WN (Pm-3m), K migration by the interstitial mechanism
functional: r2SCAN meta-GGA
Bader atomic charge of potassium in the transition-state configuration: 0.54 e
m_K at the TS: 0 Bohr magnetons
V_rel (saddle point): 20.9 Å³
shortest K-N interatomic distance at the saddle point: 2.28 Å
shortest K-W interatomic distance at the saddle point: 2.84 Å

hexagonal Ti2AlN (P6_3/mmc), K diffusion via vacancies, substitutional on the Al site, paired with V_Al
functional: r2SCAN meta-GGA
potassium Bader net charge in the minimum-energy state: 0.45 e
m_K, lowest-energy state: 0 Bohr magnetons
relaxation volume Ω_rel of the lowest-energy state: 11.0 Å³
nearest potassium-titanium separation in the lowest-energy state: 2.49 Å
nearest potassium-aluminum separation in the lowest-energy state: 2.87 Å

an extra K atom in amorphous W50Si20N30, relaxed from the largest voids, mean over sites
functional: r2SCAN meta-GGA
remark: a learned potential made the glass
QB(K) at the TS of the lowest-Ea hop: 0.61 e
Bader atomic volume of K at the saddle point of the lowest-barrier jump: 13.9 Å³
magnetic moment of K at the saddle point of the lowest-barrier hop: 0 Bohr magnetons
d_min(K–X), X = any atom, at the lowest-energy-barrier saddle point: 2.40 Å